First-principles data

Formula & Space group & Case & Theory & Theoretical bandgap energy [eV] \\
\hline
MgLaPtAu & R3m & - & vdW-DF-C09 & 0.00 \\
SrZn2F6 & P-31m & uniaxially strained by -2% along [1-100] & HSE06 & 7.14 \\
inverse spinel Mg2TiO4 & Imma & - & HISS+SOC & 5.15 \\
PbF4 & I4/mmm & under biaxial strain of +1.5% in the (001) plane & r2SCAN & 2.48 \\